SrPbTe2 (strontium lead telluride) (R-3m) was studied in r2SCAN+rVV10, where its crystal density equals 6.37 g/cm³ and its energy of cohesion equals 3.75 eV/atom.
Pa3SbN4 (R-3m) was studied in DFT-r2SCAN, where its crystal density equals 10.53 g/cm³, its E_hull (compound itself excluded from the hull) equals 85 meV per atom, its energy of cohesion equals 6.89 eV/atom and its total DOS at the Fermi energy equals 0.18 per eV per atom.
CsSc2Zr2N5 (cesium scandium zirconium nitride) (R-3m) was studied in DFT-r2SCAN, where its crystal density equals 5.68 g/cm³, its E_hull (compound itself excluded from the hull) equals 26 meV per atom and its energy of cohesion equals 6.12 eV/atom.
Within DFT-r2SCAN, CsSrTaO4 (cesium strontium tantalum oxide) (Pnma) is found to have a crystal density of 5.30 g/cm³, an E_hull (compound itself excluded from the hull) of 71 meV per atom and an energy of cohesion of 6.02 eV/atom.